Simulation summary

Crystal, Space group, Theory, Remark, Formation energy [eV per atom]
cubic TaBiBa2O6, Fm-3m, TPSS, -, -2.58
hafnium selenide (HfSe2), R-3m, PET-OMat-S+D3(BJ) (machine-learned potential), -, -1.33
tantalum niobium nitride (TaNbN), Cm, r2SCAN, -, -1.07
Hf6P2As, P-62m, MS-B86bl, doubtful: it includes the strain energy of another functional's geometry, -0.85